Calculated properties

A full inhibitor layer of chlorotrimethylsilane (bound by SiMe3Cl → SiC3H9* + Cl*) on clean Cu(111) (1.48 nm² supercell, coverage of 2.0 molecules/nm²) was studied in r2SCAN+rVV10 (remark: this layer may not form), where its electronic work function (eWF) equals 4.25 eV. Within rev-vdW-DF2//r2SCAN+rVV10, S adsorbed on clean Al(111), coverage 1.2 nm⁻² (0.83 nm² surface cell) (remark: r2SCAN+rVV10 missed its lab check on level shifts) is found to have a vacuum level relative to the Fermi level of 4.38 eV and a work function change relative to the unmodified surface of 0.14 eV. Br adlayer on the Al-terminated Al$_{3}$Ta(110) surface (surface cell area 1.4 nm²) was studied in rev-vdW-DF2, where its surface work function at 0.7 adsorbates/nm² equals 4.29 eV, its average Bader charge per adsorbate at a coverage of 0.7 nm⁻² equals -0.81 e, its surface work function at 2.9 adsorbates/nm² equals 4.83 eV, its average Bader charge per adsorbate at a coverage of 2.9 nm⁻² equals -0.80 e, its surface work function at 4.3 adsorbates/nm² equals 5.02 eV and its average Bader charge per adsorbate at a coverage of 4.3 nm⁻² equals -0.79 e. initially bare Ni(111), after adsorbing 6.4 Cl per nm² (0.62 nm² cell) was studied in rev-vdW-DF2//r2SCAN+rVV10 (remark: its electronic state is in doubt; r2SCAN+rVV10 missed its lab check on level shifts), where its vacuum level relative to the Fermi level equals 5.34 eV and its work function change relative to the unmodified surface equals 0.00 eV. A free-standing 0.97 nm diameter [110] nanowire of Ir (Fm$\bar{3}$m, No. 225) (14 atoms/cell) was studied in PBEsol on rescaled r2SCAN geometries (remark: this method missed its lab check on elements' work functions), where its workfunction ϕ equals 5.34 eV. Within r2SCAN+rVV10, an Mo(100) substrate with a pseudomorphic Fe coating (1-monolayer film) (remark: the slab's magnetism may be an artefact) is found to have a vacuum level relative to the Fermi level of 4.01 eV, a min. distance, first deposited layer to substrate molybdenum atoms of 2.61 Å, a Bader charge per atom in the first layer of 0.00 e, an absolute Hirshfeld spin moment per atom of the top layer of 3.38 μB and a d-band center of the top layer relative to the Fermi level of -1.59 eV. Within RPBE on rescaled r2SCAN geometries, a free-standing 1.97 nm diameter [110] nanowire of NiSi$_{2}$ (Fm$\bar{3}$m, No. 225) (89 atoms/cell, cell formula Ni$_{30}$Si$_{59}$) (remark: this method missed its lab check on elements' work functions) is found to have a workfunction ϕ of 4.42 eV. Within rev-vdW-DF2, NH$_{2}$ adlayer on Si-terminated Mo$_{3}$Si(110) (surface cell area 1.35 nm²) is found to have a surface work function at 0.7 adsorbates/nm² of 4.38 eV, an average Bader charge per adsorbate at a coverage of 0.7 nm⁻² of -0.69 e, a surface work function at 3.0 adsorbates/nm² of 3.51 eV, an average Bader charge per adsorbate at a coverage of 3.0 nm⁻² of -0.70 e, a surface work function at 4.4 adsorbates/nm² of 3.04 eV and an average Bader charge per adsorbate at a coverage of 4.4 nm⁻² of -0.72 e. A free-standing 1.53 nm thick (111) film of CoSi$_{2}$ (Fm$\bar{3}$m, No. 225) (15 atomic layers, Si termination top and bottom, bulk-truncated d$_{12}$(Si–Co) = 0.77 Å) was studied in RPBE on rescaled r2SCAN geometries (remark: this method missed its lab check on elements' work functions), where its workfunction ϕ equals 5.00 eV. layer of C adatoms on the (110) surface of IrAl with mixed Al-Ir termination (surface cell area 1.02 nm²) was studied in rev-vdW-DF2, where its surface work function at 5.9 adsorbates/nm² equals 5.34 eV and its average Bader charge per adsorbate at a coverage of 5.9 nm⁻² equals -1.12 e. pseudomorphic Nb on Ir(110) (3 monolayers) was studied in r2SCAN+rVV10, where its vacuum level relative to the Fermi level equals 3.97 eV, its min. distance, first deposited layer to substrate iridium atoms equals 2.72 Å, its Bader charge per atom in the first layer equals 0.85 e, its absolute Hirshfeld spin moment per atom of the top layer equals 0.48 μB and its d-band center of the top layer relative to the Fermi level equals 0.76 eV. Within DFT-r2SCAN, a free-standing 0.7 nm thick (110) film of TiAl (P4/mmm) (indices of the four-atom cell, 5 atomic layers, both faces Al-terminated) (remark: this method missed its lab check on elements' work functions; magnetic here, unlike the bulk, perhaps spuriously) is found to have a workfunction ϕ of 4.11 eV. Br adsorbed on clean Mo(110), coverage 10.7 nm⁻² (0.84 nm² surface cell) was studied in RPBE//r2SCAN+rVV10 (remark: r2SCAN+rVV10 missed its lab check on level shifts), where its vacuum level relative to the Fermi level equals 4.82 eV and its work function change relative to the unmodified surface equals 0.43 eV. pseudomorphic Cu on Ti(0001) (2 monolayers) was studied in r2SCAN+rVV10 (remark: the slab's magnetism may be an artefact), where its vacuum level relative to the Fermi level equals 4.54 eV, its min. distance, first deposited layer to substrate titanium atoms equals 2.68 Å, its absolute Hirshfeld spin moment per atom of the top layer equals 0.00 μB and its d-band center of the top layer relative to the Fermi level equals -2.11 eV. Within PBEsol on rescaled r2SCAN geometries, a free-standing 0.32 nm thick (001) film of RhSi (Pnma, No. 62) (4 atomic layers, Si termination top and bottom, bulk-truncated d$_{12}$(Si–Rh) = 0.93 Å) (remark: this method missed its lab check on elements' work functions; the relaxation wasn't fully converged) is found to have a workfunction ϕ of 4.78 eV. A free-standing 0.59 nm thick (001) film of NbAs (I4$_{1}$md, No. 109) (thickness: 4 atomic layers, surfaces: nonequivalent, top termination: Nb) was studied in RPBE on rescaled r2SCAN geometries (remark: this method missed its lab check on elements' work functions), where its (Φ$_{top}$ + Φ$_{bottom}$)/2 equals 4.30 eV.